Computed values

With PET-MAD-S 1.6+D3(BJ) (machine-learned potential), we obtain for ordered AlP0.2As0.6Sb0.2 in R3m a C44 of 34.06 GPa, a ν_VRH of 0.266, a Vickers hardness HV from an empirical formula of 5.671 GPa, a polycrystalline longitudinal elastic wave velocity vl of 5.676 km/s, a shear sound speed (polycrystalline) of 3.207 km/s and a θD from the mean sound velocity of 371.8 K. Calculations on HfZrGe2O8 in I-4m2 with SevenNet-l3i5 (machine-learned potential) yield a C44 of 79.90 GPa, a maximum zone-centre vibrational frequency of the computational cell of 855.8 cm^-1, a ν_VRH of 0.314, a polycrystalline longitudinal elastic wave velocity vl of 7.017 km/s, a shear sound speed (polycrystalline) of 3.651 km/s and a θD from the mean sound velocity of 531.3 K.